Simulation summary

m-HfO2, nearest-neighbor Ba_Hf–v_O pair, charge -1, spin 1/2, on the O site with 3 Hf at a mean 2.08 Å, about C1 symmetry, nucleus: Hf with 7 O at 2.03 to 2.26 Å, 3.5 Å from the atom with the most spin by DFT-HSE06 (remark: hardly checked against measurements for such a metal; the orbital term is left out, and may be large; the isotropic part lacks core polarization) => principal component of A(¹⁷⁷Hf) with the smallest absolute value 16.9 MHz, ¹⁷⁷Hf principal hyperfine coupling constant (middle by magnitude) 17.6 MHz, ¹⁷⁷Hf A-tensor eigenvalue of largest magnitude 19.4 MHz